DFT results

| Formula | Symmetry | Case | Functional | Remark | Static k value |
|---|---|---|---|---|---|
| FrLiHgTe2 | I-4m2 | - | r²SCAN | doubtful | 13.5 |
| KHF2 | R-3m | - | r2SCAN+D4 | - | 4.9 |
| NaZrAsO₅ | C2/c | - | GGA-PBEsol | - | 19.3 |
| Mg₂SeTe | R-3m | - | GGA-PBEsol | - | 20.5 |
| calcium disulfide | I4/mcm | - | GGA-PBEsol | - | 11.3 |
| LiAg₃TiSe₃S | R3m | - | PBEsol+U | - | 14.4 |
| wurtzite-stannite Cu₂CdSiS₄ | - | +1.5% [010] uniaxial strain | r²SCAN | - | 9.2 |
| delafossite silver aluminum oxide | R-3m | sheared by +3% between the [0001] and [11-20] axes | SG4 | - | 10.9 |
| CsRbNa₂Ti₂O₆ | Amm2 | +1.2% [100] uniaxial strain | r²SCAN | - | 10.8 |
| SrLaAuSTe₂ | Cmcm | biaxial ε_∥ = -1.6%, (001) plane | GGA-PBEsol | doubtful | 17.9 |
| Mg2Zn5S7 | R3m | - | GGA-PBEsol | - | 8.3 |
| Rb2PtSe2 | Immm | +2.4% biaxial strain in the (100) plane | GGA-PBEsol | - | 10.5 |
| Pb2Ti3O8 | C2/m | +0.5% biaxial strain in the (010) plane | GGA-PBEsol | - | 66.1 |
| KCuAl₂Se₄ | I-4 | - | GGA-PBEsol | doubtful | 10.3 |
| CaPbN2 | I-42d | - | r²SCAN | doubtful | 16.0 |
| Ba₂ZrPbO₆ | I4/m | - | GGA-PBEsol | - | 32.1 |
| MgCd₅Te₆ | C222 | - | GGA-PBEsol | doubtful | 11.0 |
| Zn₃SSeTe | Cm | - | r2SCAN+D3(BJ)-ATM | - | 9.7 |
| Cs2Bi2O5 | P1 | -2.25% uniaxial strain along [100] | GGA-PBEsol | - | 12.7 |
| half-Heusler TiFeTe | - | - | r²SCAN | - | 35.4 |
| calcium tellurate | P2/c | - | GGA-PBEsol | - | 11.5 |
| LiNbIrTl | F-43m | - | GGA-PBEsol | doubtful | 40.5 |
| Rb2SeCl4I2 | I4/mmm | - | r²SCAN | - | 11.3 |
| Sr₂AgO₂Cl | R-3m | - | GGA-PBEsol | - | 7.6 |